Calculated properties

Crystal; Space group; System; Method; Remark; Result
CuInSiS4; I-4, #82; substitutional Ni impurity at the Cu site (Ni_{Cu}); HSE; further charges may be stable; "(+1/0) level relative to the valence band maximum 1.02 eV; (+1/0) level's depth below the conduction band minimum 1.69 eV"
Sr1.333Ba0.667Ti6O13; C2/m; random alloy; HSE; -; calculated band-gap energy 1.4 eV
Sc3P2; Pnma; neutral P vacancy, site 4c at 0.13 0.25 0.29, P-rich; r²SCAN; -; formation energy 4.5 eV
Zn1.25Mg0.75PN3; Cmc21; random alloy; HSE; -; "calculated E_g (with SOC) 4.48 eV; smallest direct gap among the calculated k-points 5.40 eV; calculated band gap bowing parameter 0.37 eV"
Sr7Zr(BO3)6; R-3, #148; substitutional Al impurity at the Zr site (Al_{Zr}); r2SCAN with HSE06 band edges; further charges may be stable; "0–0 transition energy for electron capture starting from charge state 0 4.16 eV; structural relaxation energy after a defect of charge 0 captures an electron 1.35 eV; mean phonon energy ħω for electron capture at q = 0 78 meV; lower-bound Huang-Rhys factor for capture of an electron by the defect with charge 0 17.2; classical energy barrier to non-radiative electron capture by the defect in charge state 0 1.46 eV; emission peak energy for radiative electron capture in charge state 0 2.81 eV"
WMo3 (001) surface; C2/m, #12; Mo-terminated, with Mo, Mo, W, Mo, W, Mo, Mo, Mo, Mo and W beneath; r²SCAN; -; WF 4.2 eV
La2CuO4; Cmce; (110) surface, ending in La over O, from the bulk band edges; HSE; -; EA 0.4 eV
BN; P63/mmc; Au migration by the interstitial mechanism, hexagonal, charge +1; HSE; -; migration energy barrier E_m parallel to the (0 0 1) plane 0.23 eV